First-principles data

According to PW91, the cadmium magnesium tin oxide Cd₃MgSn₂O₈ [Pm, No. 6] (biaxially strained by -1% in the (100) plane) has a calculated band-gap energy of 1.01 eV.
At the PBE level, antifluorite K2O [Fm-3m] shows a calculated band-gap energy of 1.93 eV.
According to r2SCAN, the rubidium silver telluride Rb₅AgTe₃ [P6̄2m, No. 189] (pressurized to 1 GPa) has a calculated band-gap energy of 1.52 eV.
Experiment gives Y2O3 (Ia-3) a band gap of 5.6 eV (approximate value). At the r2SCAN level, the yttrium oxide Y₂O₃ [R3m, No. 160] shows a calculated band-gap energy of 3.61 eV.